Calculated properties

DFT-r2SCAN run on NbMg2N3(20-1) surface (C2/c) finished: valence band maximum below the vacuum level = 5.03 eV
r2SCAN+DMFT at 600 K with no U on the anions run on epsilon-Ti2N (P4_2/mnm) finished: ∫σ_DMFT(ω)dω/∫σ_band(ω)dω for ħω below 0.5 eV = 93 %, light transmittance τv (metal film, thickness 10 nm, DMFT) = 25 %, flat-surface solar absorptivity calculated by DMFT = 46.7 %, α_DMFT(λ = 5000 nm) = 34.3 per μm, DMFT-calculated reflectivity R at λ = 5000 nm = 90 %, Eg from paramagnetic DMFT optics = 0.0 eV
DFT-r2SCAN run on Bi2CdBa(105) surface (I4/mmm) finished: electron work function = 3.50 eV
r2SCAN+rVV10 run on WLuN2 (P-1) finished: shear modulus of elasticity = 171 GPa, Young's modulus = 425 GPa